Computed values

At the DFT-r2SCAN level, Cr substituting for Si at the C core of a 90° Shockley partial in silicon carbide (#216) (Burgers vector 1/6⟨112⟩, line along ⟨110⟩, glide plane (111), core structure: glide set, with the double-period reconstruction, one defect per 12.3 Å of line) (remark: this method missed its lab check in Si) shows an Eb to the dislocation (q = 0, Eb > 0 attractive) of 0.69 eV.